Calculated properties

## Ga6AsP5 (space group R3, No. 146)
PET-OMAD-S (machine-learned potential) results
formation energy: -0.38 eV per atom

## C10H10F6ClN2P (space group C2/m, No. 12)
HSE06+D3 results
mean distance from the Cl site to its 2 nearest neighbours: 1.950 Å